First-principles data

Substitutional As on the N site in BN (No. 216) (+2 charge state, 1 × 10²⁰ defects per cm³, excluding phonon scattering by free carriers) was studied in HSE06 (partly with r2SCAN force constants) + T-matrix and Boltzmann transport (remark: the same calculation in r2SCAN missed its lab check on dopants that give free carriers; the defect's scattering is probably a little low; rough, as its electronic state depends on the k-points; the force constants are rough), where its κ_lat at 300 K with boundary scattering (L = 20 nm) equals 50.2 W m-1 K-1, its κ_lat at 300 K with boundary scattering (L = 100 nm) equals 104 W m-1 K-1 and its κ_lat at 300 K with boundary scattering (L = 1000 nm) equals 161 W m-1 K-1.